With DFT-HSE06, we obtain for near-interfacial V_O defect with one F atom added, a-SiO2 on a-InGaZnO4 (0.3 Å into the amorphous SiO2 from interface 1) (remark: one site in one model; a nearby site is lower; a lower state of another sort isn't counted; includes a wider rearrangement of the stack; not checked against measurements) a fluorine binding energy with respect to interstitial F 3.8 Å into amorphous SiO2 (positive = bound), Fermi level at the valence-band maximum of amorphous InGaZnO4 of 1.94 eV.